Zr2AuAg in P4mm, neutral Zr-on-Au antisite, 32-atom cell, from the pure elements | PBEsol | ΔEf 2.13 eV
tetragonal Hf2NbGa in P4/mmm, no. 123, (110) surface plane, 12.1 Å thick film | HISS | DOS within ~0.2 eV of EF 0.806 states/eV per atom